H_i in a melt-quenched a-InGaZnO4 model, dT/dt = -3 K/ps during the quench, averaged over all O with 2 In and 2 Ga nearest neighbours by r²SCAN (remark: a learned potential made the glass; not checked against measurements) -> energy relative to the mean O site, charge state +1 0.36 eV